First-principles data

According to r2SCAN, an ordered alloy with Te on 1 of 16 Cu sites in Cu in Fm-3m (neutral Cu15Te cell of symmetry Im-3m) has a mean lattice constant a (of the host's cell) of 3.659 Å. At the r²SCAN+rVV10 level, the reaction Si-O + H2 → Si-H + H-O of one molecule with one Si-O bond in BSG (Si₃₀B₈O₇₂, B:Si = 4:15) (for one representative 1.63 Å Si–O bond, attacked Si coordinated by 4 O, leaving O by 2 Si, Si–O–Si angle 126°) (remark: barely checked against measurements; the glass is a bond-switching model; probably about 0.2 eV too low, to judge by coupled cluster on molecules) shows a transition-state energy (relative to the free gas and the empty glass) of 2.62 eV and an activation barrier (from the molecule's lowest state beside the bond) of 2.68 eV. At the TASK level, V_O near the SiO₂/Al₀.₂₅Ga₀.₇₅N interface on the polar faces of Al₀.₂₅Ga₀.₇₅N (interface 1, a-SiO₂ on the metal face of Al₀.₂₅Ga₀.₇₅N(0001), 5.6 Å into the SiO₂, site coordinated by 2 Si) (remark: one site in one model; not converged with the cell's size; the same calculation in HSE06 missed its lab check) shows a transition level above valence band of Al0.25Ga0.75N (+2/+1) of 2.21 eV and a transition level above valence band of Al0.25Ga0.75N (+1/0) of 2.68 eV. According to r²SCAN+rVV10, an orthorhombic (Pca2_1) HfO₂(001) ferroelectric capacitor with Ti-terminated TiC(111) electrodes at zero bias (d = 8 cation planes, B1-phase TiC strained to be commensurate with the film, one domain, abrupt junctions, P referred to the cubic fluorite parent phase) (remark: not checked against measurements; the film became distorted at an interface) has an out-of-plane polarization in the film's middle as a share of the bulk's of 93 %. According to PBEsol, monolayer TaOFCl in the NbOI₂ structure with alternating Cl and F bridges and metal–metal dimers across the Cl bridges (nonpolar reference, at the polar phase's lattice) (remark: not checked against measurements; it has no polar well) has an energy relative to the polar form of 0.0 meV per 8-atom cell. According to RPBE//rev-vdW-DF2, the surface reaction Al(N(CH₃)₂)3(ads) + NiCl₂(ads) → Al(N(CH₃)₂)3Cl(ads) + NiCl(ads) on Al-terminated Ni₂Al₃(10-11) (remark: this method puts whole depositions too far uphill) has a reaction energy (each species adsorbed separately) of 0.57 eV. At the HSE06 on r²SCAN geometries level, an In atom (bonded to 6 O; 3.81 Å from the defect) at interstitial H (charge -1; as H on metal; nearest metals Zn at 1.6 Å, In at 2.0 Å, Zn at 2.4 Å, Zn at 2.7 Å and Zn at 3.1 Å) in non-crystalline In-Zn oxide of metal composition In:Zn = 1:1 (remark: such values missed their lab check, which had only other elements; a learned potential made the glass; usually not the lowest form at this charge; includes a lasting rearrangement of the glass) shows a quadrupole coupling C_Q of ¹¹⁵In of -85 MHz. According to ωB97X-D3(BJ), the transition state of the gas-phase reaction MoCp2 + cyclo[NHSiH2NHSiH2] → MoH(cyclo[NSiH2NHSiH2])Cp2 (singlet path; second reactant: a molecular model of a silazane ring of two Si; surface modeled: silicon nitride) has a magnitude of the imaginary frequency of 1189 cm-1, a Mo-Si distance (additional bond between the two reactants) of 3.10 Å, a Mo-Si Mayer bond order (additional bond between the two reactants) of 0.15 and a total Hirshfeld charge on the first reactant's atoms of 0.24 e.